DFT results

- orthorhombic NiGe (space group Pnma), (010) surface, 5.2 Å film: DFT (PBEsol) theoretical bandgap 0.00 eV